Calculated properties

| Compound | Case | Functional | Remark | Wall energy [mJ/m²] | Barrier for the whole wall to move one step [mJ/m²] |
|---|---|---|---|---|---|
| (21-30)-oriented 180° domain wall in ZnO with the wurtzite structure | an IDB* broken by a kink at every 2.5 cells, which steps forward by shifting these kinks along, with both directions across the polar axis strained by -4% | LDA on r2SCAN+rVV10 geometries | not checked against measurements | 273.4 | 163.0 |